Computed values

compound  space group  method  density of states at the Fermi level with spin-orbit coupling [per eV per atom]  cohesive energy per atom with spin-orbit coupling (SOC) [eV atom⁻¹]
Al3Pt2Ca  C2/m  DFT-r2SCAN  0.40  4.82